Calculations on an O atom (bonded to 1 In and 2 Ga; 2.92 Å from the defect) at an O vacancy holding one H (charge +1; as H on metal; the missing O was bonded to 3 In and 1 Ga; nearest metals Ga at 1.9 Å, In at 2.5 Å, In at 2.5 Å, In at 2.6 Å and Ga at 3.3 Å) in low-density a-InGaZnO$_{4}$ (ρ = 5.53 g/cm³) with LAK on r²SCAN geometries (remark: such values missed their lab check; a learned potential made the glass) yield a ¹⁷O QCC (C_Q) of 4.13 MHz.